rhombohedral Ta2W3Mo2 (R-3m, no. 166), +1% equibiaxial strain in (0001) by DFT (r2SCAN) => density of states within about 0.2 eV of the Fermi level 0.390 states/eV per atom, energy relative to the unstrained cell 3.931 meV/atom, mean in-plane stress, positive in tension 3.889 GPa
TiZrVTe6 (Cm) by hybrid DFT (HSE06) => density of states within about 0.2 eV of the Fermi level 0.185 states/eV per atom, spin polarisation near the Fermi level 7.91 %, largest spin moment on one atom 1.978 μB